Calculated properties

- amorphous In-Ga-Zn oxide (In:Ga:Zn = 5:1:3), O atom (neighbours Ga at 1.84 Å (which has 4 O), In at 2.09 Å (5 O), In at 2.14 Å (6 O)), defect-free, quenched sample 2, 1 eV broadening, energy scale calibrated to ZnO's measured peak: r²SCAN with a full core hole (remark: such values missed their lab check; a learned potential made the glass) onset of the O K-edge absorption (where the cross-section reaches 0.25 Mb) 532.24 eV, centroid of the O K-edge absorption (over 528 to 548 eV) 538.07 eV, peak energy of the O K-edge absorption (1st of 3 peaks) 534.2 eV, peak energy of the O K-edge absorption (2nd of 3 peaks) 536.7 eV, peak energy of the O K-edge absorption (3rd of 3 peaks) 539.8 eV
- t-zirconium dioxide, Si<sub>i</sub> center, using elemental reference phases for the atomic chemical potentials: rev-vdW-DF2 with HSE06 band edges (remark: a lower state may be missing; an unsure finite-size correction; not checked against measurements) formation energy with Fermi level in mid gap -0.43 eV, most stable charge with Fermi level in mid gap 4 e
- NH-covered Si-terminated C49-TiSi<sub>2</sub>(021) surface (cell axes a < c < b), surface cell area 1.36 nm²: r²SCAN+rVV10//rev-vdW-DF2 (remark: not checked against measurements; the surface itself rearranges; a forced packing, past saturation) mean formation energy per adsorbate (16.2 per nm², against NH3(g) and H2(g)) -0.29 eV
- glassy InGaZnO<sub>4</sub>, H atom (neighbours In at 1.71 Å (which has 3 O), In at 2.33 Å (5 O); nearest O at 2.25 and 2.77 Å) at an O vacancy holding one H (charge -1; as H on metal; the missing O was bonded to 3 In and 1 Zn; nearest metals Zn at 1.6 Å, In at 1.9 Å, In at 2.4 Å, In at 2.4 Å and Ga at 3.5 Å): LAK on r²SCAN geometries (remark: such values missed their lab check, which had only other elements; a learned potential made the glass; metals trap two of the electrons, and in HSE06 such forms are almost never as stable as charge +1) quadrupole coupling C_Q of ²H 0.072 MHz, field-gradient asymmetry η 0.11
- gaseous C2N2, name: cyanogen: ωB97X-D3(BJ) C-N bond length 1.149 Å, C-C distance 1.392 Å
- bare Mo(110) versus 4H-SiC(0001), with one H on each top Si atom, initial uptake of MoO2Cl2 with no inhibitor, precursor supplied at 10 Pa: transition-state theory on optB88-vdW//r²SCAN+rVV10 (no better than guessing on published processes) (remark: r2SCAN+rVV10 missed its lab check on sticking probabilities; first steps on ideal surfaces, not a film's selectivity; this approach missed its lab check on selectivity; uptake on Mo(110) may be too high) log10 of the uptake rate on Mo(110) over that on H-terminated SiC (250 °C) 12.9
- Σ37 (743)[-111] symmetric tilt grain boundary in bcc Ta: PBEsol + SOC + Landauer transport (remark: the same calculation in r2SCAN missed its lab check; may include another fault beside the boundary; may depend on the cell's size; the boundary changed form in its last relaxation) specific resistance 0.557 fΩ m², mean electron reflection probability 49.5 %, Landauer conductance per area 0.8901 ×10¹⁵ S/m²
- bromine-covered germanium (111) surface, reaction H2(g) + Br* → H* + HBr(g) (exchange with a surface group; the two bonds swap partners) at a surface Ge atom, 1.25 nm² surface cell: r²SCAN+rVV10 (remark: not checked against measurements; a higher saddle may lie on the way) activation barrier (from the adsorbed state) 1.47 eV, transition-state energy (relative to the separated reactants) 2.08 eV, reverse barrier (from the adsorbed products) 1.63 eV, overall barrier (largest rise from any state to a later one, desorption included) 2.08 eV
- a Si dangling bond (backed by two Ge and one O) near the interface of HfO2/SiO2 on Si0.75Ge0.25(001) strained to Si, 0.4 Å into the Si0.75Ge0.25 from interface 4, the lower (001) face of Si0.75Ge0.25 against SiO2: TASK (remark: one site in one model; the same calculation in HSE06 failed its lab check on Si and SiC) transition level above valence band of Si0.75Ge0.25 (0/-1) 0.47 eV
- a-GaZnO (Ga:Zn = 1:2), Zn atom (bonded to 3 O; to 4 O without the defect; 1.98 Å from the defect) at an O vacancy (charge 0; the missing O was bonded to 1 Ga and 3 Zn; nearest metals Zn at 1.5 Å, Ga at 1.7 Å, Zn at 2.0 Å, Zn at 3.1 Å and Zn at 3.2 Å): r2SCAN meta-GGA (remark: not checked against measurements; a learned potential made the glass; with the core hole its sign may differ) initial-state Zn 1s binding-energy shift (relative to its element's mean in the defect-free film) 0.43 eV, initial-state Zn 1s binding-energy shift (relative to the same atom without the defect) 0.48 eV
- silicon (Fd-3m), Si knock-on, 144-atom simulation box at 0 K, one trajectory at recoil energy 27.1 eV, 4 bonded Si neighbours, knock-on along [-0.04 -0.73 1] at 35° to the direction towards one of them, Si atom 3.8 Å forward along the recoil axis and 0.6 Å off it: r²SCAN molecular dynamics time of the highest potential energy 102.3 fs, distance of the struck atom from its site (at the highest potential energy) 4.85 Å, closest Si-Si approach in the cell 1.69 Å
- amorphous In-Ga-Zn-O (In:Ga:Zn = 1:3:2), O atom (bonded to 2 Ga and 1 Zn; 3.51 Å from the defect) at interstitial H (charge +1; as a hydroxyl; nearest metals Ga at 2.4 Å, Zn at 2.5 Å, Ga at 2.9 Å, In at 3.0 Å and In at 3.0 Å): LAK on r²SCAN geometries (remark: such values missed their lab check; a learned potential made the glass) quadrupole coupling C_Q of ¹⁷O 5.00 MHz